First-principles data

Calculations on Ir2B3 (P6_3/mmc) with r2SCAN meta-GGA yield a mean interband ε2 from 800 to 2500 nm of 38.